{"compound": "SrMg5", "space_group": "P6/mmm", "system": "Ca substituting for Sr, 1 in 12", "method": "MACE-MPA-0 (machine-learned potential)", "substitution energy [eV]": 0.17}
{"compound": "TiRh3", "space_group": "Pm-3m", "system": "Pd substituting for Rh, 1 in 24", "method": "mBEEF", "remark": "doubtful: it includes the strain energy of another functional's geometry", "substitution energy [eV]": 0.02}
{"compound": "H4CdCN2OCl2", "space_group": "No. 2", "system": "bromine on the chlorine site (2-fold site), site fraction 1/8", "method": "MACE-MPA-0 (machine-learned potential)", "remark": "doubtful: it includes the strain energy of another functional's geometry", "substitution energy [eV]": 0.33}
{"compound": "Ti3NTe", "space_group": "No. 63", "system": "zirconium on the titanium site (site 2 of 2), site fraction 1/18", "method": "HSE06", "substitution energy [eV]": -0.04}